Computed values

an extra Nb atom in amorphous TiB2, relaxed from the largest voids, mean over sites
functional: r2SCAN meta-GGA
remark: a learned potential made the glass
Bader effective charge of Nb at the easiest hop's saddle, positive for electron loss: 0.88 e
atomic volume of Nb from Bader analysis, saddle point of the easiest hop: 15.6 Å^3
magnetic moment of Nb at the saddle point of the lowest-barrier hop: 0 μ_B
nearest-neighbour distance of Nb at the saddle point of the lowest-barrier hop: 2.23 Å

Nb interstitial in a-W₆₄B₂₀N₁₆, atom relaxed after insertion at the largest voids, unweighted mean over sites
functional: r2SCAN meta-GGA
remark: a learned potential made the glass
QB(Nb), relaxed site: 1.32 e
atoms-in-molecules (AIM) volume of Nb at its stable site: 12.5 Å^3
local magnetic moment of Nb in the relaxed position: 0 μ_B
distance from Nb to its nearest neighbor at rest: 2.12 Å

Ni₂Al₃ (P3̄m1, trigonal), Nb diffusion via vacancies, occupying the Al lattice site, associated with a missing Al atom
functional: r2SCAN meta-GGA
remark: a structure wasn't relaxed in its final electronic state
Bader charge on Nb at the saddle point: 1.07 e
local magnetic moment on Nb in the transition state: 0 μ_B
transition-state relaxation volume: 3.3 Å^3
shortest Nb–Ni separation in the transition-state geometry: 2.43 Å
shortest Nb–Al separation in the transition-state geometry: 2.82 Å

Ta₅N₆ (P6₃/mcm, hexagonal), Nb_Ta, lowest-energy inequivalent site
functional: r2SCAN meta-GGA
net Bader charge of niobium: 1.66 e
local magnetic moment on Nb: 0 μ_B
relaxation volume: 0.3 Å^3
nearest Nb–N separation: 2.20 Å